{"compound": "CuGa2AsTe2", "space_group": "I-4m2", "method": "the RPA on the volume (on r²SCAN's orbitals)", "equilibrium volume V0 within the random phase approximation (RPA) [Å^3/atom]": 25.63}
{"compound": "Ga2Te2S", "space_group": "Imm2", "method": "r²SCAN+rVV10", "crystal density [g/cm³]": 5.01, "decomposition energy (negative if stable) [meV per atom]": 35, "E_coh [eV per atom]": 3.33}
{"compound": "(100)-oriented mullite-type Bi2Fe4O9 surface", "method": "r²SCAN+U", "surface energy per unit area [J/m^2]": 0.86}
{"compound": "olivine FePO4", "space_group": "Pnma", "system": "double counting: following, bands: pbesol, kelvin: 600", "method": "PBEsol+DMFT at 600 K", "magnetic-ion contribution to the states at the poorer edge of that gap [%]": 42}
{"compound": "alpha-quartz GeO2", "space_group": "P3121", "experiment": "GeO2 (amorphous): shear modulus = 18 GPa, Young's modulus = 43 GPa", "method": "r2SCAN", "G-modulus [GPa]": 27, "Young's modulus E [GPa]": 67}
{"compound": "V3MoO6", "space_group": "R3", "method": "r²SCAN+U+rVV10", "max. atomic moment [μ_B]": 1.59, "μ0M [T]": 0.00, "FM stabilisation energy against the most favourable competing order [meV per magnetic atom]": -67}
{"compound": "(210)-oriented FeCo2B surface", "space_group": "Pnma", "method": "r2SCAN", "surface energy per unit area [J/m^2]": 2.74}
{"compound": "(101)-oriented CoGaSn surface", "space_group": "Pnma", "method": "r2SCAN", "surface energy per unit area [J/m^2]": 0.81}
{"compound": "CaZn2N2", "space_group": "P-3m1", "method": "r²SCANh", "net magnetization [μB per atom]": 0.00}
{"compound": "La2NiCu3", "space_group": "Imm2", "method": "r2SCAN", "compression modulus [GPa]": 77}
{"compound": "CaSiN2", "space_group": "Cmce", "method": "r²SCAN, harmonic", "min ω_opt(Γ) (r2SCAN, < 0 if imaginary) [cm-1]": -73, "r2SCAN maximum zone-center phonon frequency without the nonanalytic correction [cm-1]": 1091, "softest cell-doubling zone-boundary phonon in r2SCAN (imaginary frequencies given as negative) [cm-1]": -102, "r2SCAN most negative phonon frequency (0 if no imaginary modes) [cm-1]": -102, "r²SCAN maximum phonon frequency ω_max [cm-1]": 1094}
{"compound": "RbOF", "space_group": "I4mm", "method": "r2SCAN", "crystal density [g/cm³]": 3.48, "E_coh [eV per atom]": 2.68}
{"compound": "corundum-type Ti2O3", "method": "r2SCAN", "net magnetization [μB per atom]": 0.00}
{"compound": "(101)-oriented Ag2ZnSiTe4 surface", "space_group": "I-4", "method": "r2SCAN", "surface energy per unit area [J/m^2]": 0.28}
{"compound": "NdFe12B6", "space_group": "R-3m", "method": "r2SCAN", "remark": "4f levels left out", "theoretical VBM–CBM gap [eV]": 0.00}
{"compound": "MgAl2Te4", "space_group": "I-4", "method": "HSE06", "theoretical VBM–CBM gap [eV]": 3.00}
{"compound": "columbite-(Mn) (MnNb2O6)", "method": "r2SCAN", "net magnetization [μB per atom]": 0.00}
{"compound": "Li2MgSnS4", "space_group": "I-4", "method": "r2SCAN", "net magnetization [μB per atom]": 0.00}
{"compound": "LiPbCl3", "space_group": "Cmcm", "method": "r²SCAN+rVV10", "mean atomic volume [Å^3/atom]": 22.1}
{"compound": "GaTi4N3", "space_group": "P63/mmc", "method": "r2SCAN", "E_form [eV per atom]": -1.65}
{"compound": "CaCu2O4", "space_group": "I41/a", "method": "r²SCAN+rVV10", "compression modulus [GPa]": 137}
{"compound": "AlSiCN", "space_group": "Pmc21", "method": "r2SCAN", "crystal density [g/cm³]": 3.24, "decomposition energy (negative if stable) [meV per atom]": 122, "E_coh [eV per atom]": 6.01}
{"compound": "(311)-oriented Al surface", "experiment": "Al (Fm-3m): mean surface energy = 1.1 J/m² (300 K, approximate)", "method": "r2SCAN", "surface energy per unit area [J/m^2]": 1.12}
{"compound": "(111)-oriented Ba2Cu2O3 surface", "space_group": "C2/m", "method": "r2SCAN", "E_vac − E_VBM [eV]": 3.48}